Computed values

CaLaZn (I4mm) by optB88-vdW => DOS within ~0.4 eV of EF 0.995 states/eV per atom
4Hb-S2Ta, Al at the Ta position (AlTa) (site 1 of 2), substituted fraction x = 1/12 by rMS-RPBEl => DOS within ~0.4 eV of EF 0.476 states/eV per atom
Al3Cu2La3 (P21/m), Zn at the Cu position (ZnCu), substituted fraction x = 1/8 by r²SCAN => DOS within ~0.4 eV of EF 0.681 states/eV per atom
Ga3RhSc3Si2 (P31m), Mg at the Sc position (MgSc), substituted fraction x = 1/9 by r²SCAN+D3(BJ)-ATM => DOS within ~0.4 eV of EF 0.274 states/eV per atom
ordered MoReS3.5Se0.5 (Pm) by r²SCAN+D3(BJ) => DOS within ~0.4 eV of EF 0.403 states/eV per atom
CrFe4Rh (F-43m) by rSCAN => DOS within ~0.4 eV of EF 0.951 states/eV per atom, spin polarization P close to the Fermi level 37.52 %, highest spin moment of any atom 3.250 μB
Mo3N6TiZr2 (P312), neutral Mo vacancy (VMo) (site 1 of 3), 36-site supercell by GGA-PBEsol => DOS within ~0.4 eV of EF 0.320 states/eV per atom
ordered BaIn0.5Ga3.5 (P-4m2), neutral O interstitial (O_i), 30-site supercell by r²SCAN => DOS within ~0.4 eV of EF 0.245 states/eV per atom
AuBaSn3 (I4mm), Pd at the Au position (PdAu), substituted fraction x = 1/5 by r²SCAN => DOS within ~0.4 eV of EF 0.288 states/eV per atom
C2InSeZr4 (P-6m2), neutral Zr vacancy (VZr) (site 2 of 2), 32-site supercell by GGA-PBEsol => DOS within ~0.4 eV of EF 0.380 states/eV per atom
AsCuPd2 (Fm-3m), Li at the Cu position (LiCu), substituted fraction x = 1/8 by HSE => DOS within ~0.4 eV of EF 0.322 states/eV per atom
TiTaWMo (F-43m), neutral Mo vacancy, 32-atom cell by HISS => DOS within ~0.4 eV of EF 0.984 states/eV per atom
Ge3Zr5 (P63/mcm), Sn at the Zr position (SnZr) (8-fold site), substituted fraction x = 1/20 by r²SCAN => DOS within ~0.4 eV of EF 0.520 states/eV per atom
orthorhombic P2W, Cu at the W position (CuW), substituted fraction x = 1/12 by HSE => DOS within ~0.4 eV of EF 0.121 states/eV per atom
HfNbTe4 (P-3m1), Bi at the Nb position (BiNb), substituted fraction x = 1/4 by rMS-RPBEl => DOS within ~0.4 eV of EF 0.416 states/eV per atom
BRu2Si2Y2 (C2/m), Ga at the B position (GaB), substituted fraction x = 1/4 by optB88-vdW => DOS within ~0.4 eV of EF 0.459 states/eV per atom